Relaxed structures from a DFT study of these cases:
- C on N's site with added H near the interface of Al2O3 on GaN(0001)
- C on N's site near the interface of Al2O3 on GaN(0001)

They can include metastable forms and reference structures, such as a clean host or a free molecule. Learned potentials proposed many of the starting structures, and made any amorphous part.

A periodic cell (Al52CGa75H4N74O79, charge +2, net moment 1 μB), relaxed in r2SCAN:
285
Lattice="11.4785 0 0 -0.4415 11.47 0 -0.3313 -0.3754 23.6772" pbc="T T T"
N 7.867 5.502 0.044
N 0.798 10.097 0.038
N 8.744 2.467 0.111
N 2.528 4.013 0.079
N 10.957 4.795 0.122
N 6.543 0.184 0.227
N 0.338 1.696 0.189
N 4.758 6.267 0.161
N 1.692 7.072 0.249
N 6.969 8.56 0.151
N 3.913 9.379 0.176
N 10.048 7.838 0.298
N 9.157 10.897 0.283
Ga 5.16 1.492 0.661
Ga 2.161 2.202 0.69
Ga 7.355 3.744 0.664
Ga 4.314 4.474 0.739
Ga 2.549 10.636 0.728
Ga 8.303 0.742 0.84
Ga 10.478 3.018 0.758
Ga 1.227 5.253 0.781
Ga 9.579 6.009 0.796
Ga 6.562 6.757 0.759
Ga 3.499 7.587 0.78
Ga 0.346 8.368 0.812
Ga 5.677 9.839 0.807
Ga 10.968 11.346 0.786
Ga 8.687 9.094 0.876
N 5.187 1.445 2.663
N 2.113 2.208 2.672
N 10.509 2.98 2.72
N 7.4 3.732 2.676
N 4.308 4.493 2.711
N 6.543 6.791 2.727
N 3.471 7.578 2.724
N 2.543 10.627 2.705
N 10.957 11.38 2.738
N 8.294 0.698 2.774
N 1.236 5.275 2.75
N 9.621 6.018 2.757
N 0.36 8.338 2.764
N 8.732 9.096 2.807
N 5.663 9.865 2.751
Ga 3.436 0.941 3.333
Ga 5.644 3.217 3.324
Ga 4.779 6.271 3.335
Ga 1.718 7.073 3.338
Ga 3.886 9.373 3.348
Ga 6.515 0.193 3.357
Ga 0.356 1.702 3.354
Ga 8.732 2.489 3.364
Ga 2.554 3.977 3.361
Ga 10.947 4.751 3.391
Ga 7.848 5.498 3.353
Ga 10.063 7.803 3.382
Ga 6.963 8.572 3.392
Ga 0.8 10.122 3.395
Ga 9.183 10.889 3.39
N 6.518 0.187 5.31
N 3.42 0.932 5.298
N 0.341 1.688 5.318
N 8.731 2.463 5.324
N 5.637 3.223 5.29
N 2.534 3.965 5.322
N 10.921 4.721 5.347
N 7.847 5.509 5.309
N 4.776 6.281 5.295
N 10.04 7.805 5.339
N 6.963 8.587 5.34
N 3.882 9.374 5.307
N 0.773 10.111 5.345
N 9.181 10.88 5.344
C 1.642 7.016 5.368
Ga 5.179 1.449 5.946
Ga 4.304 4.496 5.925
Ga 6.542 6.796 5.95
Ga 3.483 7.587 5.919
Ga 11.375 -0.076 6.001
Ga 8.28 0.684 5.964
Ga 2.094 2.188 5.982
Ga 10.49 2.947 5.991
Ga 7.398 3.734 5.953
Ga 1.194 5.226 6.029
Ga 9.604 6.015 5.974
Ga 0.297 8.344 6.008
Ga 8.728 9.101 5.98
Ga 5.643 9.884 5.957
Ga 2.538 10.628 5.973
N 8.289 0.656 7.913
N 5.17 1.44 7.889
N 2.09 2.185 7.938
N 10.51 2.934 7.947
N 7.411 3.728 7.9
N 4.305 4.499 7.865
N 9.601 6.008 7.92
N 6.535 6.805 7.889
N 3.413 7.562 7.876
N 8.759 9.081 7.923
N 5.626 9.872 7.899
N 2.526 10.62 7.918
N -0.079 -0.105 7.951
N 1.201 5.226 7.992
N 0.33 8.309 7.953
Ga 5.633 3.222 8.508
Ga 4.766 6.28 8.487
Ga 6.97 8.604 8.524
Ga 3.857 9.358 8.539
Ga 6.507 0.194 8.56
Ga 3.423 0.92 8.592
Ga 0.346 1.658 8.649
Ga 8.731 2.437 8.555
Ga 2.572 3.957 8.563
Ga 10.889 4.727 8.607
Ga 7.836 5.513 8.569
Ga 1.665 7.034 8.58
Ga 10.05 7.77 8.605
Ga 0.789 10.08 8.63
Ga 9.19 10.869 8.591
N 5.629 3.246 10.426
N 4.774 6.314 10.402
N 6.983 8.659 10.446
N 6.484 0.241 10.498
N 3.397 0.914 10.538
N 8.737 2.437 10.486
N 2.601 3.963 10.512
N 7.808 5.526 10.522
N 10.063 7.741 10.546
N 3.847 9.363 10.469
N 9.217 10.875 10.528
N 0.344 1.625 10.633
N 10.865 4.732 10.568
N 1.692 7.02 10.552
N 0.798 10.008 10.581
Ga 1.218 5.206 11.016
Ga 7.387 3.712 11.059
Ga 4.373 4.549 11.081
Ga 6.503 6.863 11.084
Ga 3.481 7.58 11.097
Ga 8.764 9.104 11.11
Ga 5.625 9.918 11.071
Ga 8.27 0.66 11.19
Ga 5.142 1.516 11.177
Ga 2.121 2.202 11.223
Ga 10.469 2.917 11.167
Ga 2.534 10.603 11.221
Ga 9.526 6.011 11.301
Ga 0.332 8.228 11.271
Ga -0.517 11.266 11.32
H 8.309 0.564 12.721
O 1.107 5.031 12.84
O 6.584 7.394 12.835
O 4.785 1.941 12.939
O 7.318 3.357 12.871
O 4.787 4.784 12.907
O 3.883 7.504 12.885
O 9.076 8.956 12.925
O 5.318 10.004 12.874
O 1.832 2.452 13.048
O 10.393 3.004 13.088
O 9.03 6.127 13.14
O -0.249 10.706 13.098
O 2.55 10.828 13.087
O 0.227 7.847 13.159
Al 8.139 7.671 13.681
Al 5.606 3.307 13.751
Al 0.508 3.597 13.806
Al 5.293 8.393 13.818
Al 8.723 2.908 13.902
Al 4.037 6.064 13.922
Al 0.847 6.38 13.95
Al 4.154 10.912 13.951
Al 10.569 9.197 14.092
Al 1.133 11.133 14.319
Al 2.845 2.398 14.529
O 8.659 1.327 14.741
O -0.281 5.229 14.83
O 2.439 6.196 14.76
Al 9.347 5.739 14.926
O 6.964 8.631 14.855
O 5.547 0.48 15.008
O 4.122 3.605 14.984
O 4.249 9.432 14.975
O 5.086 6.866 15.061
O 9.652 7.629 15.1
O 3.063 0.732 15.199
O 0.427 0.778 15.193
O 6.662 2.983 15.221
O 8.98 4.023 15.193
O 0.708 9.61 15.228
O 9.442 10.251 15.219
Al 10.15 0.508 15.379
O 1.368 3.144 15.36
Al 7.034 1.178 15.594
O 7.535 5.955 15.647
Al 7.958 9.651 15.948
Al 6.503 7.326 16.133
Al 7.461 4.233 16.289
Al 4.513 0.849 16.5
Al 2.434 6.509 16.506
Al 0.627 1.994 16.644
Al -0.143 5.092 16.639
O 7.261 11.107 16.566
Al 4.338 3.974 16.717
Al 4.078 9.174 16.667
O 10.324 1.478 16.836
O 0.746 6.55 16.864
O 2.603 8.227 16.852
Al 0.975 9.076 16.888
O 9.739 5.835 16.963
Al 9.618 7.619 17.028
O 7.968 8.279 17.085
O 6.151 1.456 17.207
O 3.809 2.375 17.262
O 5.916 4.54 17.356
O 3.219 5.219 17.415
O 5.331 8.065 17.354
O 10.76 8.914 17.435
O 0.023 3.587 17.516
O 3.983 10.768 17.465
O 8.497 3.835 17.777
Al 9.54 2.467 18.035
Al 7.141 0.38 18.084
O 1.52 1.413 18.127
O 1.553 9.857 18.47
Al 9.058 5.371 18.701
O 8.489 1.196 18.77
Al 3.276 2.321 18.945
O 9.694 7.227 19.008
Al 5.072 7.687 19.066
Al 10.272 9.324 19.112
Al 1.534 -0.017 19.202
Al 5.887 4.644 19.182
O 5.906 10.805 19.257
O -0.629 11.038 19.304
Al 0.308 3.479 19.386
O 2.135 3.685 19.37
Al 2.922 5.331 19.372
O 4.645 6.019 19.428
O 3.748 8.823 19.442
O 8.685 10.134 19.374
Al 4.094 10.666 19.362
O 10.558 2.212 19.5
O 10.697 4.966 19.476
O 1.663 6.651 19.45
O 3.392 0.614 19.606
Al 1.941 8.455 19.648
Al 9.864 0.514 19.684
O 4.803 3.276 19.659
O 7.526 5.216 19.705
Al -0.201 6.679 19.824
O 6.5 8.101 19.942
Al 7.112 9.697 19.868
O 0.108 8.518 20.084
O 1.579 -0.274 21.14
O 0.532 3.62 21.32
O 3.036 5.153 21.307
O 3.982 10.638 21.329
O 9.329 0.642 21.42
O 6.726 2.083 21.353
Al 5.234 2.944 21.527
O 5.805 4.769 21.538
O 2.036 8.652 21.474
O 3.411 2.296 21.566
O 8.957 3.865 21.585
Al 7.599 5.136 21.631
O 10.792 6.333 21.571
O 7.237 9.766 21.642
Al 3.165 0.468 21.663
O 8.022 6.923 21.733
Al 2.235 3.65 21.849
O 4.834 7.648 21.751
O 10.027 9.27 21.756
Al 0.473 9.597 21.753
Al 8.346 2.139 21.891
Al 10.605 4.529 21.897
Al 6.633 8.074 21.878
Al 4.481 5.901 21.965
Al 3.667 9.013 21.987
Al 9.628 7.534 22.14
Al 8.763 10.486 22.134
H -0.015 1.301 22.844
H 6.246 -0.216 22.881
H 1.351 6.721 22.904
N 3.093 0.52 23.653
N 5.264 2.871 23.657

A periodic cell (Al52CGa75H4N74O79, charge +1, net moment 2 μB), relaxed in HSE06:
285
Lattice="11.4785 0 0 -0.4415 11.47 0 -0.3313 -0.3754 23.6772" pbc="T T T"
N 7.868 5.503 0.045
N 0.799 10.1 0.035
N 8.748 2.466 0.117
N 2.529 4.014 0.08
N 10.961 4.794 0.126
N 6.546 0.185 0.231
N 0.341 1.698 0.198
N 4.759 6.27 0.16
N 6.969 8.562 0.151
N 3.914 9.383 0.173
N 1.693 7.074 0.255
N 10.049 7.838 0.292
N 9.16 10.896 0.281
Ga 5.164 1.493 0.668
Ga 2.163 2.204 0.699
Ga 7.359 3.744 0.668
Ga 4.316 4.476 0.742
Ga 2.551 10.639 0.729
Ga 8.307 0.74 0.845
Ga 10.48 3.018 0.769
Ga 1.23 5.252 0.786
Ga 9.582 6.008 0.796
Ga 6.565 6.757 0.759
Ga 3.504 7.59 0.778
Ga 0.344 8.372 0.808
Ga 5.679 9.841 0.811
Ga 10.969 11.348 0.791
Ga 8.69 9.093 0.875
N 5.188 1.45 2.664
N 2.114 2.216 2.677
N 10.509 2.984 2.725
N 7.399 3.734 2.676
N 4.306 4.499 2.713
N 6.542 6.793 2.726
N 3.474 7.587 2.721
N 2.545 10.633 2.703
N 10.958 11.383 2.74
N 8.297 0.699 2.776
N 1.236 5.284 2.756
N 9.621 6.02 2.755
N 0.358 8.348 2.758
N 8.733 9.096 2.805
N 5.663 9.868 2.752
Ga 3.436 0.949 3.336
Ga 5.643 3.223 3.326
Ga 4.777 6.276 3.331
Ga 1.716 7.091 3.293
Ga 3.887 9.383 3.345
Ga 6.516 0.199 3.358
Ga 0.356 1.706 3.356
Ga 8.73 2.491 3.366
Ga 2.553 3.985 3.365
Ga 10.944 4.756 3.394
Ga 7.846 5.501 3.351
Ga 10.062 7.805 3.373
Ga 6.963 8.575 3.39
Ga 0.801 10.129 3.388
Ga 9.183 10.891 3.391
N 6.519 0.19 5.311
N 3.421 0.936 5.3
N 0.345 1.688 5.319
N 8.73 2.464 5.325
N 5.634 3.228 5.292
N 2.529 3.976 5.328
N 10.916 4.721 5.349
N 7.845 5.512 5.309
N 4.764 6.284 5.295
C 1.656 6.973 5.345
N 10.055 7.795 5.333
N 6.965 8.586 5.339
N 3.883 9.381 5.305
N 0.786 10.103 5.342
N 9.185 10.877 5.344
Ga 5.184 1.45 5.947
Ga 4.304 4.494 5.931
Ga 3.537 7.614 5.943
Ga 11.378 -0.073 6
Ga 8.285 0.681 5.963
Ga 2.099 2.186 5.984
Ga 10.489 2.94 5.989
Ga 7.399 3.732 5.952
Ga 9.602 6.006 5.976
Ga 6.547 6.793 5.95
Ga 0.254 8.392 6.035
Ga 8.728 9.1 5.977
Ga 5.653 9.888 5.956
Ga 2.548 10.635 5.976
Ga 1.174 5.187 6.06
N -0.078 -0.106 7.95
N 8.288 0.658 7.913
N 5.169 1.444 7.892
N 2.09 2.187 7.94
N 10.509 2.936 7.947
N 7.407 3.732 7.9
N 4.302 4.503 7.87
N 9.6 6.009 7.922
N 6.531 6.807 7.889
N 3.411 7.565 7.877
N 8.76 9.08 7.921
N 5.625 9.873 7.898
N 2.527 10.622 7.919
N 1.198 5.225 8.007
N 0.337 8.306 7.95
Ga 8.727 2.441 8.547
Ga 5.63 3.226 8.506
Ga 4.765 6.281 8.49
Ga 6.97 8.61 8.519
Ga 3.858 9.368 8.542
Ga 6.506 0.198 8.557
Ga 3.421 0.926 8.59
Ga 0.342 1.661 8.643
Ga 2.57 3.956 8.568
Ga 10.88 4.726 8.611
Ga 7.831 5.517 8.565
Ga 1.665 7.032 8.581
Ga 10.043 7.771 8.603
Ga 0.792 10.088 8.63
Ga 9.188 10.872 8.585
N 5.626 3.251 10.427
N 4.774 6.316 10.406
N 6.984 8.663 10.444
N 6.481 0.243 10.498
N 3.394 0.919 10.54
N 8.734 2.448 10.479
N 2.598 3.967 10.518
N 7.806 5.529 10.521
N 10.064 7.745 10.544
N 3.846 9.366 10.473
N 9.214 10.879 10.526
N 0.34 1.629 10.633
N 10.863 4.735 10.572
N 1.692 7.021 10.553
N 0.799 10.01 10.581
Ga 1.216 5.207 11.013
Ga 7.386 3.712 11.055
Ga 4.374 4.55 11.08
Ga 6.506 6.868 11.075
Ga 3.484 7.58 11.089
Ga 8.767 9.105 11.1
Ga 5.626 9.918 11.064
Ga 8.274 0.665 11.174
Ga 5.144 1.518 11.168
Ga 2.12 2.205 11.219
Ga 10.466 2.918 11.16
Ga 2.536 10.607 11.216
Ga 9.524 6.014 11.289
Ga 0.334 8.228 11.262
Ga -0.515 11.264 11.306
H 8.309 0.616 12.712
O 1.096 5.031 12.842
O 6.587 7.397 12.831
O 4.795 1.938 12.935
O 7.313 3.367 12.873
O 4.768 4.777 12.919
O 3.886 7.505 12.883
O 9.079 8.959 12.922
O 5.319 9.996 12.873
O 1.833 2.457 13.051
O 10.389 3.003 13.088
O 9.029 6.136 13.139
O -0.244 10.705 13.095
O 2.554 10.833 13.093
O 0.229 7.848 13.16
Al 5.599 3.302 13.748
Al 8.142 7.676 13.671
Al 0.504 3.592 13.798
Al 5.296 8.387 13.81
Al 8.716 2.907 13.896
Al 4.035 6.072 13.919
Al 0.839 6.377 13.948
Al 4.159 10.898 13.946
Al 10.571 9.203 14.077
Al 1.129 11.134 14.315
Al 2.835 2.398 14.537
O 8.656 1.331 14.749
O -0.289 5.234 14.83
O 2.435 6.199 14.759
Al 9.337 5.742 14.921
O 6.97 8.627 14.851
O 5.535 0.474 15.008
O 4.12 3.587 14.999
O 4.254 9.425 14.975
O 5.088 6.87 15.056
O 9.644 7.629 15.103
O 3.049 0.741 15.216
O 0.421 0.779 15.186
O 6.659 2.98 15.222
O 8.971 4.027 15.185
O 0.707 9.618 15.233
O 9.446 10.251 15.214
Al 10.146 0.507 15.373
O 1.352 3.144 15.361
Al 7.026 1.173 15.587
O 7.529 5.95 15.662
Al 7.967 9.643 15.937
Al 6.504 7.329 16.125
Al 7.462 4.228 16.291
Al 4.506 0.842 16.498
Al 2.428 6.495 16.508
Al 0.624 1.982 16.642
Al -0.155 5.076 16.633
O 7.262 11.098 16.551
Al 4.345 3.96 16.728
Al 4.073 9.162 16.664
O 10.328 1.462 16.836
O 2.592 8.219 16.847
O 0.749 6.514 16.882
Al 0.973 9.084 16.888
O 9.733 5.83 16.962
Al 9.615 7.613 17.026
O 7.969 8.281 17.081
O 6.152 1.437 17.2
O 3.816 2.366 17.283
O 5.92 4.522 17.369
O 3.23 5.216 17.416
O 5.327 8.057 17.352
O 10.764 8.902 17.439
O 0.002 3.571 17.514
O 3.979 10.757 17.462
O 8.506 3.827 17.775
Al 9.555 2.463 18.029
Al 7.15 0.366 18.07
O 1.508 1.408 18.13
O 1.549 9.855 18.472
Al 9.063 5.362 18.7
O 8.496 1.185 18.754
Al 3.29 2.325 18.967
O 9.697 7.217 19.003
Al 5.07 7.687 19.068
Al 10.276 9.318 19.115
Al 1.533 -0.018 19.205
Al 5.891 4.642 19.195
O 5.909 10.8 19.248
O -0.63 11.032 19.312
Al 0.309 3.473 19.385
O 2.135 3.683 19.364
Al 2.927 5.327 19.374
O 4.648 6.019 19.427
O 3.745 8.821 19.435
O 8.687 10.126 19.377
Al 4.092 10.662 19.356
O 10.557 2.207 19.502
O 10.704 4.962 19.464
O 1.669 6.65 19.457
O 3.39 0.61 19.602
Al 1.938 8.453 19.649
Al 9.861 0.51 19.683
O 4.804 3.281 19.673
O 7.534 5.206 19.708
Al -0.2 6.672 19.817
O 6.493 8.107 19.945
Al 7.113 9.697 19.871
O 0.108 8.509 20.083
O 1.582 -0.275 21.137
O 0.537 3.626 21.317
O 3.045 5.145 21.305
O 3.979 10.636 21.321
O 9.321 0.638 21.416
O 6.734 2.103 21.357
Al 5.239 2.951 21.549
O 5.809 4.777 21.536
O 2.036 8.657 21.47
O 3.409 2.292 21.558
O 8.964 3.864 21.592
Al 7.604 5.133 21.644
O 10.785 6.326 21.563
O 7.242 9.763 21.641
Al 3.165 0.465 21.668
O 8.02 6.923 21.731
O 4.831 7.649 21.748
O 10.031 9.267 21.752
Al 0.476 9.6 21.757
Al 8.349 2.142 21.903
Al 2.238 3.649 21.855
Al 10.609 4.527 21.908
Al 6.633 8.074 21.885
Al 4.484 5.901 21.969
Al 3.666 9.015 21.989
Al 9.627 7.531 22.138
Al 8.767 10.482 22.135
H 6.251 -0.217 22.889
H -0.013 1.304 22.856
H 1.35 6.72 22.913
N 3.095 0.523 23.653
N 5.263 2.873 23.658

A periodic cell (Al52CGa75H4N74O79, charge +1), relaxed in HSE06:
285
Lattice="11.4785 0 0 -0.4415 11.47 0 -0.3313 -0.3754 23.6772" pbc="T T T"
N 7.859 5.497 0.043
N 0.798 10.091 0.032
N 8.739 2.456 0.112
N 2.529 4 0.058
N 10.946 4.781 0.102
N 6.541 0.175 0.233
N 0.337 1.686 0.191
N 4.753 6.264 0.155
N 1.687 7.061 0.23
N 6.965 8.555 0.153
N 3.91 9.374 0.17
N 10.044 7.83 0.287
N 9.158 10.888 0.281
Ga 5.161 1.486 0.663
Ga 2.16 2.196 0.686
Ga 7.353 3.738 0.663
Ga 4.308 4.471 0.732
Ga 2.55 10.63 0.727
Ga 8.302 0.731 0.843
Ga 10.474 3.009 0.756
Ga 1.22 5.234 0.757
Ga 9.577 5.999 0.786
Ga 6.554 6.75 0.759
Ga 3.488 7.58 0.778
Ga 0.346 8.355 0.8
Ga 5.671 9.831 0.813
Ga 10.969 11.336 0.787
Ga 8.688 9.083 0.874
N 5.187 1.447 2.663
N 2.112 2.203 2.667
N 10.501 2.967 2.715
N 7.394 3.73 2.674
N 4.301 4.497 2.706
N 1.218 5.247 2.693
N 9.614 6.012 2.749
N 6.529 6.789 2.729
N 3.453 7.576 2.71
N 0.357 8.333 2.741
N 2.546 10.626 2.704
N 10.96 11.369 2.739
N 8.294 0.689 2.775
N 8.733 9.087 2.807
N 5.657 9.86 2.757
Ga 3.434 0.943 3.329
Ga 0.355 1.697 3.344
Ga 5.635 3.224 3.32
Ga 2.539 3.984 3.335
Ga 7.838 5.499 3.345
Ga 4.754 6.283 3.331
Ga 1.688 7.029 3.328
Ga 6.511 0.192 3.356
Ga 8.725 2.485 3.359
Ga 10.944 4.743 3.369
Ga 10.071 7.796 3.364
Ga 6.96 8.569 3.389
Ga 3.877 9.36 3.353
Ga 0.806 10.106 3.38
Ga 9.184 10.884 3.386
N 6.524 0.199 5.311
N 3.421 0.955 5.296
N 0.346 1.686 5.311
N 8.726 2.466 5.32
N 5.627 3.243 5.288
N 2.521 3.998 5.309
N 10.905 4.714 5.333
N 7.832 5.523 5.306
N 4.729 6.31 5.3
C 1.714 6.98 5.288
N 10.094 7.79 5.333
N 6.977 8.591 5.34
N 3.898 9.399 5.316
N 0.803 10.095 5.339
N 9.194 10.876 5.342
Ga 5.186 1.462 5.945
Ga 7.395 3.74 5.948
Ga 4.294 4.516 5.926
Ga 11.384 -0.073 6
Ga 8.287 0.686 5.961
Ga 2.092 2.204 5.979
Ga 10.486 2.942 5.982
Ga 1.154 5.236 6.021
Ga 9.598 6.007 5.97
Ga 6.526 6.809 5.953
Ga 3.447 7.65 5.985
Ga 8.742 9.102 5.979
Ga 5.655 9.897 5.961
Ga 2.562 10.652 5.979
Ga 0.293 8.39 6.061
N -0.067 -0.1 7.947
N 8.299 0.665 7.911
N 5.176 1.455 7.89
N 2.094 2.202 7.932
N 10.515 2.944 7.939
N 7.412 3.74 7.894
N 4.305 4.519 7.866
N 9.605 6.017 7.915
N 6.539 6.817 7.889
N 3.438 7.593 7.922
N 8.773 9.085 7.919
N 5.64 9.887 7.903
N 2.538 10.635 7.922
N 1.2 5.247 7.984
N 0.346 8.318 7.964
Ga 8.733 2.451 8.543
Ga 5.631 3.24 8.502
Ga 4.771 6.3 8.499
Ga 6.978 8.617 8.521
Ga 6.516 0.209 8.558
Ga 3.427 0.94 8.589
Ga 0.349 1.672 8.64
Ga 2.57 3.976 8.556
Ga 10.892 4.737 8.601
Ga 7.837 5.524 8.562
Ga 1.689 7.043 8.587
Ga 10.054 7.773 8.607
Ga 3.875 9.379 8.56
Ga 0.806 10.099 8.639
Ga 9.198 10.879 8.585
N 5.631 3.261 10.423
N 4.786 6.322 10.415
N 6.994 8.67 10.445
N 6.491 0.253 10.499
N 3.399 0.931 10.537
N 8.741 2.458 10.473
N 2.602 3.978 10.509
N 7.815 5.536 10.517
N 10.072 7.751 10.545
N 3.858 9.384 10.489
N 9.224 10.885 10.524
N 0.346 1.637 10.628
N 10.871 4.743 10.563
N 1.702 7.03 10.559
N 0.809 10.02 10.587
Ga 1.222 5.216 11.013
Ga 7.39 3.72 11.052
Ga 4.379 4.558 11.08
Ga 6.516 6.873 11.077
Ga 3.496 7.592 11.09
Ga 8.776 9.112 11.102
Ga 5.639 9.928 11.07
Ga 8.283 0.676 11.171
Ga 5.151 1.527 11.165
Ga 2.125 2.217 11.215
Ga 10.472 2.927 11.155
Ga 2.545 10.62 11.223
Ga 9.532 6.019 11.288
Ga 0.344 8.236 11.265
Ga -0.507 11.273 11.308
H 8.331 0.627 12.708
O 1.094 5.035 12.839
O 6.599 7.4 12.833
O 4.801 1.941 12.93
O 7.315 3.371 12.869
O 4.768 4.779 12.92
O 3.897 7.513 12.884
O 9.088 8.965 12.923
O 5.339 10.002 12.879
O 1.835 2.464 13.047
O 10.39 3.007 13.082
O 9.037 6.138 13.136
O -0.237 10.713 13.096
O 2.562 10.84 13.099
O 0.233 7.854 13.163
Al 5.599 3.304 13.747
Al 8.154 7.68 13.673
Al 0.503 3.597 13.795
Al 5.308 8.389 13.811
Al 8.716 2.907 13.892
Al 4.04 6.079 13.916
Al 0.841 6.381 13.948
Al 4.17 10.895 13.944
Al 10.579 9.21 14.078
Al 1.135 11.141 14.321
Al 2.831 2.402 14.538
O 8.653 1.331 14.745
O -0.288 5.234 14.827
O 2.439 6.201 14.753
Al 9.34 5.741 14.92
O 6.976 8.627 14.852
O 5.529 0.48 15.008
O 4.121 3.583 14.999
O 4.262 9.424 14.974
O 5.094 6.87 15.056
O 9.643 7.628 15.102
O 3.04 0.748 15.222
O 0.419 0.783 15.187
O 6.66 2.98 15.218
O 8.971 4.026 15.181
O 0.707 9.621 15.233
O 9.448 10.254 15.216
Al 10.145 0.511 15.372
O 1.35 3.148 15.358
Al 7.023 1.174 15.585
O 7.532 5.95 15.664
Al 7.97 9.645 15.939
Al 6.508 7.33 16.126
Al 7.461 4.227 16.287
Al 4.5 0.844 16.498
Al 2.431 6.498 16.501
O 7.258 11.098 16.548
Al 0.623 1.986 16.642
Al -0.149 5.079 16.63
Al 4.341 3.958 16.727
Al 4.077 9.162 16.662
O 10.324 1.471 16.832
O 2.596 8.22 16.842
O 0.749 6.526 16.865
Al 0.973 9.076 16.886
O 9.737 5.827 16.959
Al 9.615 7.61 17.025
O 7.971 8.282 17.082
O 6.149 1.438 17.198
O 3.812 2.365 17.286
O 5.917 4.52 17.365
O 3.225 5.214 17.412
O 5.33 8.057 17.351
O 10.762 8.9 17.436
O 0.015 3.578 17.513
O 3.979 10.756 17.459
O 8.502 3.826 17.771
Al 9.542 2.457 18.03
Al 7.142 0.362 18.068
O 1.5 1.408 18.131
O 1.546 9.85 18.468
Al 9.061 5.359 18.697
O 8.49 1.178 18.754
Al 3.295 2.322 18.973
O 9.694 7.212 18.999
Al 5.069 7.684 19.065
Al 10.275 9.316 19.113
Al 1.531 -0.021 19.2
Al 5.889 4.64 19.19
O 5.906 10.793 19.246
O -0.633 11.029 19.309
Al 0.309 3.466 19.378
O 2.137 3.679 19.367
Al 2.924 5.326 19.37
O 4.646 6.016 19.421
O 1.663 6.646 19.449
O 3.742 8.816 19.429
O 8.685 10.122 19.376
Al 4.089 10.655 19.353
O 10.55 2.204 19.496
O 10.699 4.955 19.466
O 3.388 0.602 19.595
Al 1.935 8.449 19.645
Al 9.858 0.506 19.682
O 4.808 3.276 19.669
O 7.53 5.206 19.703
Al -0.204 6.668 19.815
O 6.491 8.103 19.943
Al 7.111 9.693 19.871
O 0.105 8.505 20.081
O 1.58 -0.282 21.134
O 0.531 3.617 21.306
O 3.042 5.143 21.297
O 3.977 10.628 21.317
O 9.318 0.633 21.415
O 6.725 2.086 21.353
O 3.409 2.283 21.543
Al 5.237 2.943 21.544
O 5.804 4.77 21.531
O 2.034 8.651 21.465
O 8.95 3.855 21.58
Al 7.597 5.129 21.64
O 10.778 6.321 21.556
O 7.239 9.758 21.641
Al 3.163 0.456 21.664
O 8.015 6.918 21.729
O 4.829 7.644 21.744
Al 2.236 3.641 21.837
O 10.028 9.262 21.75
Al 0.474 9.594 21.754
Al 8.339 2.133 21.898
Al 10.598 4.517 21.887
Al 6.629 8.069 21.885
Al 4.48 5.896 21.966
Al 3.663 9.008 21.988
Al 9.623 7.525 22.135
Al 8.764 10.476 22.134
H -0.018 1.289 22.849
H 6.246 -0.229 22.891
H 1.349 6.716 22.889
N 3.094 0.514 23.648
N 5.259 2.867 23.654
